PBEsol gives monoclinic molybdenum diarsenide (space group C2/m) (-0.8% isotropic strain within the (001) plane) a softest optical mode frequency at q = 0 (negative if unstable) of 139.5 1/cm.

HSE06 gives Mg2Ta2O7 (space group C2/m) a softest optical mode frequency at q = 0 (negative if unstable) of 34.50 1/cm.